Simulation summary

1. C10H17Br2N3 in P21, no. 4: r2SCAN+rVV10 nearest neighbours (H–N) 1.02 Å, nearest neighbours (C–H) 1.08 Å, nearest neighbours (C–N) 1.33 Å, nearest neighbours (H–Br) 2.22 Å